DD-PBE0 on HSE06 geometries gives a defect pair of the C self-interstitial and a vanadium-for-Si substitution in 4H-SiC (No. 186) (4H polytype, charge +2, spin 1/2, on the quasi-cubic site of Si, about Cs symmetry, nucleus: V with 5 C at 1.78 to 2.13 Å and 3 Si at 2.47 to 2.56 Å, part of the defect and with the most spin) (remark: transition-metal guests' couplings missed their lab check; the orbital term is left out, and may be large) a ⁵¹V anisotropic hyperfine coupling constant b (A∥ = A_iso + 2b) of -36.4 MHz.